Simulation summary

Sr₃Zn₆Sb₂As₄ (C2/m) by PW91 → enthalpy of mixing ΔH_mix from the P3̄m1 end members SrZn₂Sb₂ and SrZn₂As₂ 10.79 meV/atom